Calculated properties

- InS (Pnnm), started as P21/c: LDA energy relative to the Pnnm phase 0.00 meV/atom
- NaInO (F-43m): PBE (remark: doubtful) density of states N(E) averaged over approximately E_F ± 0.2 eV 0.109 states/eV per atom
- Cd3SSeTe (Imm2), (001) biaxial strain, ε = +1%: Stillinger-Weber (force field) atomic volume 29.0 Å³/atom
- B4SbP3 (P-43m), (110) biaxial strain, ε = +1%: PET-OMat-S (machine-learned potential) atomic volume 13.5 Å³/atom